First-principles data

DFT (PBE) run on ZrHfGe2S8 [Immm] finished: formation energy from the elements = -0.7 eV per atom
TPSS run on CsPbCl2I [Pmmm] (remark: doubtful: it includes the strain energy of another functional's geometry) finished: formation energy from the elements = -1.4 eV per atom